Calculated properties

diamond cubic Si (space group Fd-3m), V_{Si}, charge -1, spin 1/2, about C2v symmetry, nucleus: Si with 4 Si at 2.35 to 2.36 Å, 3.99 Å from the atom with the most spin, mean of 4 alike
functional: HSE06
remark: not the lowest state that a search found; the ground state is unsure
site spin magnetisation (Voronoi-cell integration): 0.016 electrons
spin-up minus spin-down s occupation in the atom's PAW sphere: 0.001 electrons
p-projected spin magnetization within the atom's PAW sphere: 0.006 electrons

4H-SiC, V_{C}–F_{C} center, 4H polytype, charge +2, spin 1/2, on the quasi-cubic site of C and the quasi-cubic site of C, about C1 symmetry, nucleus: C with 4 Si at 1.87 to 1.89 Å, 1.87 Å from the atom with the most spin
functional: r2SCAN on HSE06 geometries
site spin magnetisation (Voronoi-cell integration): 0.055 electrons

HfO2 (space group Pca21), C on O's site, charge -1, spin 1/2, on the O site with 4 Hf at a mean 2.18 Å, about C1 symmetry, nucleus: C with 4 Hf at 2.13 to 2.21 Å, part of the defect and with the most spin
functional: r2SCAN on HSE06 geometries
remark: the electron may be partly the host's own
site spin magnetisation (Voronoi-cell integration): 0.662 electrons

beta-Si3N4 (space group P6_3/m), V_{N}–Si_{N} center, charge +1, spin 1/2, on the N site with 3 Si at a mean 1.73 Å and the N site with 3 Si at a mean 1.74 Å, about C1 symmetry, nucleus: Si with 4 N at 1.72 to 1.73 Å, 2.9 Å from the atom with the most spin
functional: DD-PBE0 on HSE06 geometries
site spin magnetisation (Voronoi-cell integration): 0.011 electrons